Cl substituting for Br in vacancy-ordered double perovskite Cs2TeBr6 [Fm-3m] (1 in 24) was studied in PET-OMAD-S+D3(BJ) (machine-learned potential), where its substitutional energy equals -0.13 eV.
Within optB88-vdW, substitutional mercury on the silver site (Hg_Ag) (site 2 of 2) in SnAg2BaS3Se [P1] (site fraction 1/8) (remark: doubtful: it includes the strain energy of another functional's geometry) is found to have a substitutional energy of 0.81 eV.
Cd substituting for Pd (next to 12 Pd) in TiPd7 [C2/m] (1 in 28) was studied in DFT-PBEsol (remark: doubtful: it relaxed to a cell whose proportions differ from the given one's by over 8%), where its substitutional energy equals -0.81 eV.
Substitutional arsenic on the palladium site (As_Pd) in MnP-type PdSi (site fraction 1/16) was studied in DFT-PBEsol, where its substitutional energy equals 3.12 eV.
Within r2SCAN+rVV10, substitutional chromium on the copper site (Cr_Cu) (2-fold site) in paramelaconite (Cu4O3) (site fraction 1/16) is found to have a substitutional energy of -0.23 eV.
Within hybrid DFT (HSE06), substitutional selenium on the arsenic site (Se_As) in AlIn4P3As2 [Cm] (site fraction 1/6) (remark: doubtful: it includes the strain energy of another functional's geometry) is found to have a substitutional energy of 0.63 eV.
Substitutional zinc on the gallium site (Zn_Ga) in D03 GaFe3 (site fraction 1/8) was studied in DFT-PBEsol, where its substitutional energy equals 0.80 eV.
Within MACE-MPA-0 (machine-learned potential), substitutional bismuth on the sulfur site (Bi_S) in kesterite-type SnZnCu2S4 (site fraction 1/16) is found to have a substitutional energy of 1.84 eV.
Within r2SCAN+D3(BJ), substitutional iridium on the gallium site (Ir_Ga) in wurtzite GaP (site fraction 1/18) is found to have a substitutional energy of 2.08 eV.
Substitutional hafnium on the zirconium site (Hf_Zr) in B33 AlZr (site fraction 1/12) was studied in PET-OMat-S (machine-learned potential), where its substitutional energy equals 0.16 eV.
Substitutional lanthanum on the yttrium site (La_Y) in PtRh2YB [P2/m] (site fraction 1/6) was studied in r2SCAN+SOC (remark: doubtful: it includes the strain energy of another functional's geometry), where its substitutional energy equals 0.57 eV.
Within DFT (LDA), substitutional lead on the gallium site (Pb_Ga) (site 2 of 3) in Ga3In3S2Te4 [Cm] (site fraction 1/9) is found to have a substitutional energy of 0.77 eV.